Calculated properties

dried a-SiO2 slab with a free OH coverage of 1.4 nm⁻² and strained Si exposed at the surface, surface O atom (bonded to Si, and to Si of the adsorbate; 0.3 Å below the adsorbate-free surface's top heavy atom) beside reacted Si(OEt)4 (split into C6H15O3Si (on O) and C2H5O (on Si)), θ = 0.69 nm⁻² / r2SCAN on r2SCAN+rVV10 geometries (remark: one small patch, and a learned potential made the glass; the surface is metastable, as it has a lower form; other products may be lower) / Bader atomic charge q(O) in the electronic ground state -1.62 e / Bader charge on core-ionised O, counting the hole's positive charge -0.91 e
amorphous InGaZnO4 with 6.9 OH per nm², surface O atom (bonded to H and 2 Zn, and to Mg of the adsorbate; 1.8 Å below the adsorbate-free surface's top heavy atom) beside the adsorbed product of the step O-H* + O-Mg(C5H5)* → (O)2Mg* + CpH (earlier: MgCp2 binds at O-H and loses Cp as CpH), coverage 0.86 per nm² / r2SCAN on r2SCAN+rVV10 geometries (remark: one small patch, and a learned potential made the glass; the surface is metastable, as it has a lower form; the product may have lower forms) / Bader atomic charge q(O) in the electronic ground state -1.30 e / Bader charge on core-ionised O, counting the hole's positive charge -0.99 e
monoclinic HfO2 (space group P21/c), vacancy of O next to interstitial H, charge +1, on the O site with 3 Hf at 2.04 to 2.14 Å, atom: O with 4 Hf at 2.13 to 2.30 Å, 2.4 Å from the defect / r2SCAN meta-GGA (remark: the H fills the vacancy) / ground-state q_Bader(O) -1.36 e / Bader charge difference Δq of O (defective minus pristine crystal) -0.01 e
alpha-aluminum oxide (space group R-3c, no. 167), gold in an interstitial position, charge +1, atom: O with 3 Al at 1.77 to 1.87 Å, 1 Au at 2.03 Å and 1 O at 2.29 Å, 2.0 Å from the defect / r2SCAN meta-GGA / ground-state q_Bader(O) -1.51 e / Bader charge difference Δq of O (defective minus pristine crystal) 0.16 e
bare m-ZrO2(-111) surface, surface O atom (bonded to 2 Zr, and to Hf of the adsorbate; 0.1 Å above the adsorbate-free surface's top heavy atom) beside intact adsorbed Hf(NMe2)4, θ = 0.75 nm⁻² / r2SCAN on r2SCAN+rVV10 geometries / Bader atomic charge q(O) in the electronic ground state -1.31 e / Bader charge on core-ionised O, counting the hole's positive charge -0.81 e
adsorbate-free Si(100) with buckled Si-Si dimers in a p(2×2) arrangement, O atom (in CO; bonded to C) of reacted W(CO)6 (split into C5O5W (on Si) and CO (on Si)), θ = 0.85 nm⁻² / r2SCAN on r2SCAN+rVV10 geometries (remark: other products may be lower) / Bader atomic charge q(O) in the electronic ground state -1.06 e
monoclinic HZO (HfZrO4) (space group Pc, no. 7), fluorine atom occupying an oxygen lattice site, polar orthorhombic phase, Hf and Zr in alternate (001) planes, charge -1, on the O site with 2 Zr at 2.03 to 2.16 Å and 1 Hf at 2.13 Å, atom: O with 2 Zr at 2.08 to 2.21 Å, 2 Hf at 2.10 to 2.61 Å, 1 F at 2.44 Å and 2 O at 2.49 to 2.57 Å, 2.4 Å from the defect / r2SCAN meta-GGA / ground-state q_Bader(O) -1.36 e / Bader charge difference Δq of O (defective minus pristine crystal) -0.04 e
bare NiAl(110), O atom (bonded to H and C, and to Al of the surface) of intact adsorbed EtOH, coverage 1.08 per nm² / r2SCAN on r2SCAN+rVV10 geometries / Bader atomic charge q(O) in the electronic ground state -1.32 e / Bader charge on core-ionised O, counting the hole's positive charge -0.91 e / increase in the adsorbate's Bader electron population with the core hole (an overestimate of the charge transfer) 0.42